Computed values

| crystal | case | functional | remark | ΔE_B(Ga 2p) with respect to the pristine-film Ga average [eV] |
|---|---|---|---|---|
| glassy InGaZnO₄ | Ga atom (with a share of the trapped electrons; neighbours O at 1.88, 1.90 and 1.92 Å; nearest metal Ga at 2.65 Å; 3.6 Å from the defect) at an O vacancy holding one H (charge -1; as H on metal; the missing O was bonded to 1 In and 2 Zn; nearest metals Zn at 1.9 Å, In at 2.2 Å, Zn at 2.4 Å, Ga at 3.0 Å and Zn at 3.5 Å) | r2SCAN ΔSCF | not checked against measurements; a learned potential made the glass; metals trap two of the electrons, and in HSE06 such forms are almost never as stable as charge +1; without the cell's charged background, about 0.2 eV higher per unit of positive charge | -0.71 |
| amorphous Ga2O3 | Ga atom (with a share of the trapped electrons; neighbours O at 1.92, 1.94 and 1.97 Å; nearest metal Ga at 2.87 Å; 1.43 Å from the defect) at an O vacancy (charge 0; the missing O was bonded to 4 Ga; nearest metals Ga at 1.4 Å, Ga at 2.0 Å, Ga at 2.1 Å, Ga at 2.2 Å and Ga at 3.4 Å) | r2SCAN ΔSCF | not checked against measurements; a learned potential made the glass | -0.96 |